DFT results

Mg3VBr8 (space group R-3m)
functional: r²SCAN+U+rVV10
shortest V–Br bond length: 2.65 Å
shortest Mg–Br bond length: 2.67 Å

Ba2AgUO6 (space group C2/m)
functional: DFT-r2SCAN
shortest U–O bond length: 2.00 Å
shortest Ag–O bond length: 2.17 Å
shortest Ba–O bond length: 2.66 Å

C12H10Cu3N36O2 (space group P-1)
functional: r²SCAN+rVV10
shortest O–H bond length: 0.97 Å
shortest N–H bond length: 1.02 Å
nearest-neighbour spacing d(N–N): 1.30 Å
shortest C–N bond length: 1.32 Å
shortest Cu–N bond length: 1.92 Å

KCu(CO3)2 (space group R-3)
functional: DFT-r2SCAN
shortest C–O bond length: 1.28 Å
shortest Cu–O bond length: 1.99 Å
shortest K–O bond length: 2.69 Å

Tl3PaU3Te8 (space group R-3m)
functional: r²SCAN+rVV10
shortest Pa–Te bond length: 3.11 Å
shortest U–Te bond length: 3.14 Å
shortest Tl–Te bond length: 3.42 Å

LaAlSi (space group P-6m2)
functional: DFT-r2SCAN
shortest Al–Si bond length: 2.45 Å
shortest La–Al bond length: 3.31 Å

LaMg4Ni2 (space group P4_2/mnm)
functional: DFT-r2SCAN
shortest Mg–Ni bond length: 2.68 Å
shortest La–Ni bond length: 2.84 Å

SnSbSe4 (space group P2/m)
functional: r²SCAN+rVV10
shortest Sn–Se bond length: 2.71 Å
shortest Sb–Se bond length: 2.77 Å